First-principles data

Formula & System & Functional & Remark & Initial-state gallium 1s core-electron binding energy minus its mean value in the film without defects [eV] & Initial-state Ga 1s core-level shift (CLS) from the same atom's binding energy in the pristine structure [eV] \\
\hline
low-density amorphous InGaZnO4 (4.75 g/cm³) & Ga atom (bonded to 4 O; 2.78 Å from the defect) at interstitial H (charge -1; as a hydroxyl; nearest metals Zn at 2.6 Å, Zn at 2.6 Å, In at 2.7 Å, Ga at 2.8 Å and Ga at 3.1 Å) & r2SCAN & not checked against measurements; a learned potential made the glass; metals trap two of the electrons, and in HSE06 such forms are almost never as stable as charge +1; without the cell's charged background, about 0.2 eV higher per unit of positive charge; with the core hole its sign may differ & 0.03 & -0.40 \\